Calculated properties

[Ti(C3H2O4)(H2O)4]⁺ dissolved in water, octahedral, doublet, ligand bound by 2 carboxyl O; ligand, in any protonation state: malonate
functional: B3LYP-D4/C-PCM with no outer waters
shortest Ti–ligand bond distance among the carboxyl O donors: 1.930 angstrom
longest bond distance between Ti and a carboxyl O of the ligand: 1.995 angstrom
length of the shortest Ti–OH₂ bond: 2.085 angstrom
greatest titanium–oxygen bond length to an aqua ligand: 2.138 angstrom

aqueous [Ti(C2H3O2)2(OH)3]⁻ ion, distorted octahedral, singlet, ligand bound by 3 carboxyl O; ligand, in any protonation state: acetate
functional: B3LYP-D4/C-PCM with no outer waters
shortest Ti–ligand bond distance among the carboxyl O donors: 2.096 angstrom
longest bond distance between Ti and a carboxyl O of the ligand: 2.201 angstrom
minimum titanium–oxygen bond length to an OH ligand: 1.818 angstrom
max. titanium–hydroxide bond length r(Ti–OH): 1.863 angstrom